Calculated properties

1. In<sub>2</sub>TiF<sub>6</sub> (indium titanium fluoride) (C2/m), (010) face, 7.5 Å film: PBEsol valence band maximum below the vacuum level 6.36 eV
2. (001) ordered Ga<sub>0.5</sub>Al<sub>0.5</sub>Cl<sub>2</sub> surface (P2<sub>1</sub>/c), 9.4 Å film: r²SCAN valence band maximum below the vacuum level 7.45 eV
3. AgAlO2, (100) film, about 11 Å thick, with Au for the outermost Ag: MS0 valence band maximum below the vacuum level 6.06 eV
4. ordered Sc<sub>0.5</sub>Al<sub>0.5</sub>N, (001) thin film, about 8 Å thick ({100} on the underlying cubic axes), with Ga for the outermost Sc: optB86b-vdW valence band maximum below the vacuum level 4.99 eV
5. (010) ordered Mg<sub>0.25</sub>Cd<sub>0.75</sub>S<sub>0.75</sub>Se<sub>0.25</sub> surface (Cm), 10.3 Å film: r²SCAN valence band maximum below the vacuum level 6.26 eV
6. (110) YTaN<sub>2</sub>O surface (Pmc2<sub>1</sub>), 6.3 Å film: optB86b-vdW valence band maximum below the vacuum level 6.22 eV
7. K3LaBr6 (R-3), (11-20) surface, 16.5 Å film: SOGGA valence band maximum below the vacuum level 6.13 eV
8. YNbN2O (Pmc21), (010) surface, 6.2 Å film: PBEsol valence band maximum below the vacuum level 5.38 eV